{"formula": "Ta2RuAl3", "sg": "P6_3/mmc", "case": "neutral tantalum-on-ruthenium antisite, 36-atom cell", "xc": "GGA-PBEsol", "density of states within about 0.4 eV of the Fermi level [states/eV per atom]": 0.651}